crystal & symmetry & case & functional & remark & result \\
\hline
amorphous ternary oxide containing indium and zinc in a mole ratio of 1 to 3 & - & O atom (bonded to 2 In and 2 Zn; 2.94 Å from the defect) at an O vacancy (charge +2; the missing O was bonded to 3 In and 1 Zn; nearest metals Zn at 1.7 Å, In at 2.6 Å, In at 2.7 Å, In at 2.8 Å and Zn at 3.2 Å) & r2SCAN & not checked against measurements; a learned potential made the glass; includes a lasting rearrangement of the glass; without the cell's charged background, about 0.2 eV higher per unit of positive charge; with the core hole its sign may differ & initial-state O 1s binding energy relative to the average for oxygen in the defect-free film -0.10 eV; O 1s binding energy shift without final-state effects, relative to the same atom in the absence of the defect 0.19 eV \\
wurtzite Al$_{0.67}$Sc$_{0.33}$N alloyed with In at 16.7% of the cation sites & - & zero stress, single Al$_{24}$Sc$_{16}$In$_{8}$N$_{48}$ SQS, homogeneous polarization switching via the nonpolar h-BN-like phase & LDA & not checked against measurements & ferroelectric switching barrier 89.4 meV per formula unit; energy offset of the reversed-polarization state from the starting state, without dopant migration 2.9 meV per formula unit; spontaneous polarization P$_{s}$ (half the switched charge along c) 109.6 μC cm⁻² \\
alpha-Al$_{2}$O$_{3}$ & R$\bar{3}$c, No. 167 & point defect $\mathrm{Sr_{Al}}$, 1E20 defects/cm3 of charge -1, Sr relaxes away from the ideal site, no phonon scattering by carriers, direction-averaged & r2SCAN + T-matrix and Boltzmann transport & this method missed its lab check on dopants that give free carriers; the defect's scattering is probably a little low & lattice thermal conductivity at 300 K with defect scattering from force-constant changes only 31.6 W m⁻¹ K⁻¹ \\
amorphous multicomponent oxide with In, Ga and Zn cations in a mole ratio of 5:1:3 & - & O atom (bonded to 4 In; 3.15 Å from the defect) at an O vacancy holding two H (charge 0; as two H on metals; the missing O was bonded to 3 In and 1 Zn; nearest metals In at 2.0 Å, In at 2.5 Å, Zn at 2.5 Å, In at 2.7 Å and In at 2.8 Å) & HSE06 on r2SCAN geometries & such values missed their lab check; a learned potential made the glass; includes a lasting rearrangement of the glass & ¹⁷O C_Q 3.67 MHz \\
InGaZnO4 (R3m) with Zr on 11.1% of the Ga sites (1.4×10²¹ cm⁻³) & - & crystal with Ga and Zn in separate layers, periodic array of neutral dopants, at the undoped r2SCAN lattice, no spin-orbit coupling & TASK on r2SCAN geometries & the same calculation in HSE06 missed its lab check & optical bandgap increase with E$_{F}$ raised rigidly in the undoped host bands to give the same electron count 1.265 eV; optical effective mass of the undoped host in the rigid-band approximation at the same electron concentration 0.476 mₑ; unscreened plasmon energy of the undoped host at matched electron density in the rigid-band approximation (RBA) 1.99 eV \\
α-quartz SiO$_{2}$ & - & $\mathrm{F_{i}}$–$\mathrm{Sn_{Si}}$ center, charge 0, spin 1/2, about C1 symmetry, nucleus: Si with 4 O at 1.60 to 1.62 Å, 3.81 Å from the atom with the most spin & HSE06 & HSE06, which gave the structure, may spread the hole too far & atomic spin population (Voronoi partitioning) 0.000 electrons \\
O vacancy plus 2 F near the a-SiO$_{2}$/a-InGaZnO$_{4}$ heterointerface, model 2 & - & in the amorphous InGaZnO$_{4}$, 6.6 Å away from interface 1 & HSE06 & one site in one model; a nearby site is lower; a lower state of another sort isn't counted; a lower structure may be missing; not checked against measurements & DFT reaction energy of passivation against F$_{2}$ molecules, E$_{F}$ at mid-gap in amorphous InGaZnO$_{4}$ (negative values exothermic) -6.44 eV; passivation reaction energy ΔE (reactants 2 HF, product H$_{2}$, negative if exothermic), E$_{F}$ at amorphous InGaZnO$_{4}$ midgap -0.63 eV \\
reaction ZnCl$_{2}$(NH$_{3}$)(g) → ZnCl(NH$_{3}$)(g) + Cl(g) & - & - & ωB97M-V//ωB97X-D3(BJ) & not checked against measurements & bond dissociation energy D_0 4.66 eV \\
4H-SiC & P6$_{3}$mc, No. 186 & point defect $\mathrm{Al_{Si}}$, 4H polytype, charge 0, spin 1/2, on the hexagonal site of Si, about C1 symmetry, nucleus: Al with 4 C at 1.97 to 2.01 Å, part of the defect, 2.01 Å from the atom with the most spin & PBEsol on HSE06 geometries & the cell is far too small for this state; sensitive to the k-mesh & aluminum-27 nuclear quadrupole coupling eQV_zz/h 2.92 MHz; atomic spin population (Voronoi partitioning) 0.011 electrons \\
reactant-complex minimum along the gas-phase reaction coordinate for MoO$_{2}$Cl$_{2}$ + C$_{6}$H$_{5}$OH → MoO(OC$_{6}$H$_{5}$)(OH)Cl$_{2}$ & - & singlet; second reactant: a molecular model of a phenolic hydroxyl; surface modeled: an oxidised carbon mask, or a resist & ωB97X-D3(BJ) & - & d(H–O) for the bond broken by the reaction 0.97 Å; MBO of the H–O bond that breaks in the reaction 0.94; Mo-O bond distance (bond that forms during the reaction) 2.58 Å; molybdenum-oxygen bond order from Mayer analysis for the bond that the reaction forms 0.16; H-O bond distance (bond that forms during the reaction) 2.49 Å; hydrogen-oxygen bond order from Mayer analysis for the bond that the reaction forms 0.00 \\
wurtzite GaN with Mg on 25% of the cation sites and Mo on 8.33% of the cation sites & - & stress-free, one quasi-random Ga32Mg12Mo4N48 cell, single domain & r2SCAN & the same calculation in r2SCAN+rVV10 missed its lab check; the gap is narrow, which makes responses unsure & piezoelectric strain constant d$_{33}$ 4.9 pm/V; piezoelectric strain constant d$_{31}$ -2.0 pm/V; piezoelectric strain constant d$_{15}$ -3.0 pm/V; effective piezoelectric coefficient d33,f of a clamped film along c 3.57 pm/V \\
amorphous In-Ga-Zn oxide (In:Ga:Zn = 2:1:2) & - & Zn atom (bonded to 3 O; to 4 O without the defect; 1.67 Å from the defect) at an O vacancy (charge 0; the missing O was bonded to 1 In, 1 Ga and 1 Zn; nearest metals Zn at 1.7 Å, In at 1.8 Å, Ga at 2.4 Å, Zn at 2.9 Å and In at 3.2 Å) & r2SCAN & such values missed their lab check; a learned potential made the glass & ⁶⁷Zn quadrupolar coupling constant C_Q -12.5 MHz; quadrupole asymmetry parameter η 0.42 \\